With HSE06-D3(BJ)//r2SCAN+rVV10, we obtain for the reaction O-H* + HfCl4 → O-HfCl3* + HCl at a full inhibitor layer of benzoic acid (bound by PhCOOH + OH* → C7H5O2* + H2O; 3.4 per nm²) on a-SiO2 (4.1 OH/nm²) (1.45 nm² cell) (remark: not checked against measurements; one patch of a glass that a learned potential made; the slab has a lower form) a transition-state energy relative to the separated reactants of 1.07 eV, an E_TS − E_IS, with the adsorbed state as initial state (IS) of 2.12 eV, a change in transition-state energy due to the inhibitor (inhibited − uninhibited, most favorable site on each) of 1.80 eV, an adsorbed-product state energy with respect to the isolated reactants of 1.01 eV and a reaction energy including product desorption, relative to the separated reactants of 0.53 eV.

Calculations on tetrakis(dimethylamido)hafnium adsorbed on a full inhibitor layer of imidazole (bound by imidazole → C3H3N2* + ½ H2; 6.1 per nm²) on W(110) (clean surface) (1.48 nm² cell, gas at 10 Pa) with transition-state theory on r2SCAN+rVV10 (remark: not checked against measurements; with estimated vibrations) yield a base-10 logarithm of the equilibrium fractional coverage of the intact adsorbate at 250 °C, without reactions of -8.9.

With r2SCAN+rVV10, we obtain for the reaction Ru(tmm)(CO)3 → Ru(tmm)(CO)2* + CO* (Ru(tmm)(CO)3 = tricarbonyl(trimethylenemethane)ruthenium) at a full inhibitor layer of benzaldehyde (bound by benzaldehyde → benzaldehyde*; 2.2 per nm²), less one molecule per cell, on clean TiN(100) (1.78 nm² cell) (remark: not checked against measurements; a higher saddle may lie on the way; from a constrained structure, not a true saddle) a transition-state energy relative to the separated reactants of -0.34 eV, an E_TS − E_IS, with the adsorbed state as initial state (IS) of 0.70 eV and a change in transition-state energy due to the inhibitor (inhibited − uninhibited, most favorable site on each) of 0.43 eV.

With transition-state theory on r2SCAN+rVV10, we obtain for the reaction Ru(EtCp)2 → Ru(EtCp)* + EtCp* (Ru(EtCp)2 = bis(ethylcyclopentadienyl)ruthenium) at a full inhibitor layer of (dimethylamino)trimethylsilane (bound by SiMe3(NMe2) → SiC5H14N* + ½ H2; 1.9 per nm²) on Cu(110) (clean surface) (1.08 nm² cell, gas at 10 Pa) (remark: not checked against measurements; a surface atom is drawn up, over an unknown barrier; from a constrained structure, not a true saddle; the inhibitors move aside, over an unknown barrier; with estimated vibrations) a log10(A / s⁻¹) for the reaction from the adsorbed state at 250 °C of 13.6 and a log10 of the surface reaction rate constant relative to the adsorbed state, k in s⁻¹, T = 250 °C of -24.1.

Calculations on the reaction HfCl4 → HfCl3* + Cl* at a full inhibitor layer of FC6H4NH2 (bound by FC6H4NH2 + OH* → C6H5NF* + H2O; 3.3 per nm²), less one molecule per cell, on a-HfO2 (6.7 OH/nm²) (1.19 nm² cell) with ωB97M-V//r2SCAN+rVV10 (remark: not checked against measurements; one patch of a glass that a learned potential made) yield a transition-state energy relative to the separated reactants of -1.70 eV, an E_TS − E_IS, with the adsorbed state as initial state (IS) of 1.33 eV, a change in transition-state energy due to the inhibitor (inhibited − uninhibited, most favorable site on each) of 0.84 eV and an adsorbed-product state energy with respect to the isolated reactants of -2.15 eV.

With transition-state theory on HSE06-D3(BJ)//r2SCAN+rVV10, we obtain for H2 adsorbed on amorphous WO3 with 4.1 OH per nm² (a model of tungsten's native oxide), carrying the product of O-H* + Ru(cymene)(chd) → O-Ru(chd)(cymene·H)* (1.46 nm² cell) (remark: not checked against measurements; one patch of a glass that a learned potential made) a 150 °C rate constant for desorption as the intact molecule, as log10(k/s⁻¹) of 12.1, a 250 °C rate constant for desorption as the intact molecule, as log10(k/s⁻¹) of 12.1, a 350 °C rate constant for desorption as the intact molecule, as log10(k/s⁻¹) of 12.1 and a 450 °C rate constant for desorption as the intact molecule, as log10(k/s⁻¹) of 12.0.

Calculations on the reaction AlH3(NMe3) → AlH2(NMe3)* + H* (AlH3(NMe3) = trihydrido(trimethylamine)aluminium) at a full inhibitor layer of (dimethylamino)trimethylsilane (bound by SiMe3(NMe2) → SiC5H14N* + ½ H2; 1.9 per nm²), less one molecule per cell, on Ru(0001) (clean surface) (1.57 nm² cell, gas at 10 Pa) with transition-state theory on r2SCAN+rVV10 (remark: not checked against measurements; an unconfirmed saddle; assumes that the H is carried off; with estimated vibrations) yield a log10 of the net turnover frequency in s⁻¹ at 150 °C, neglecting competing reactions of 4.4, a log10 of the net turnover frequency in s⁻¹ at 250 °C, neglecting competing reactions of 4.4 and a log10 of the net turnover frequency in s⁻¹ at 350 °C, neglecting competing reactions of 4.3.

With transition-state theory on optB88-vdW//r2SCAN+rVV10, we obtain for the reaction [C6H6N]* + MoCl5 → Cl* + [C6H6N]MoCl4 at a full inhibitor layer of aniline (bound by aniline + OH* → C6H6N* + H2O; 3.3 per nm²) on hydroxylated h-La2O3(0001) with 10.0 OH nm⁻² (1.20 nm² cell, gas at 10 Pa) (remark: not checked against measurements; from a constrained structure, not a true saddle; other bonds change too; the adsorbed precursor is ionized, so this holds only at about one per cell; the constraint may raise the top; the slab has a lower form; the surface has many forms, and lower ones may exist; with estimated vibrations) a log10 of the net turnover frequency in s⁻¹ at 250 °C, neglecting competing reactions of 4.0, a log10 of the net turnover frequency in s⁻¹ at 400 °C, neglecting competing reactions of 3.2 and a log10 of the net turnover frequency in s⁻¹ at 550 °C, neglecting competing reactions of 2.4.

Calculations on the reaction MoO2Cl2 → MoOCl2* + O* at a full inhibitor layer of butanethiol (bound by BuSH → C4H9S* + ½ H2; 5.0 per nm²), less one molecule per cell, on Mo(110) + (2×1)-O(3-fold hollow) at θ = 1/2 (1.82 nm² cell) with r2SCAN+rVV10 (remark: not checked against measurements; from a constrained structure, not a true saddle; the inhibitors move aside, over an unknown barrier; the reference layer relaxed to a lower form; the top may be a constrained point on the way into the layer) yield a transition-state energy relative to the separated reactants of -0.21 eV and a change in transition-state energy due to the inhibitor (inhibited − uninhibited, most favorable site on each) of 1.98 eV.

With HSE06-D3(BJ)//r2SCAN+rVV10, we obtain for the reaction [C6H5N]H* + Ru(EtCp)2 → [C6H5N]Ru(EtCp)* + EtCpH (Ru(EtCp)2 = bis(ethylcyclopentadienyl)ruthenium) at a full inhibitor layer of aniline (bound by aniline → C6H6N* + H*; 2.7 per nm²), less one molecule per cell, on bare a-Al2O3 (1.11 nm² cell) (remark: not checked against measurements; crowded by its periodic images; one patch of a glass that a learned potential made) an E_TS − E_IS, with the adsorbed state as initial state (IS) of 4.02 eV.

With transition-state theory on ωB97M-V//r2SCAN+rVV10, we obtain for the reaction O-H* + RuCp2 → O-Ru(C5H5)* + CpH (RuCp2 = bis(cyclopentadienyl)ruthenium) on a-Si2N2O with NH2, OH and NH surface densities of 1.7, 3.4 and 3.4 nm⁻² (1.18 nm² cell, gas at 10 Pa) (remark: r2SCAN+rVV10 missed its lab check on sticking probabilities; its edge-sharing tetrahedra may be unusually reactive; one patch of a glass that a learned potential made; the product can fall back, so it assumes a further step that takes 1 s; the slab has a lower form) a log10 of the net turnover frequency in s⁻¹ at 150 °C, neglecting competing reactions of -22.6, a log10 of the net turnover frequency in s⁻¹ at 250 °C, neglecting competing reactions of -17.7, a log10 of the net turnover frequency in s⁻¹ at 350 °C, neglecting competing reactions of -14.7 and a log10 of the net turnover frequency in s⁻¹ at 450 °C, neglecting competing reactions of -12.6.

With transition-state theory on optB88-vdW//r2SCAN+rVV10, we obtain for the reaction MoO2(acac)* + H2 → MoHO(OH)(acac)* on amorphous MoO3 with 4.1 OH per nm² (a model of molybdenum's native oxide), carrying the product of O-H* + MoO2(acac)2 → O-MoO2(acac)* + Hacac (1.46 nm² cell, gas at 10 Pa) (remark: not checked against measurements; a structure isn't fully relaxed; one patch of a glass that a learned potential made; the precursor's own reaction is doubtful; with estimated vibrations) a log10 of the surface reaction rate constant relative to the adsorbed state, k in s⁻¹, T = 250 °C of -6.6.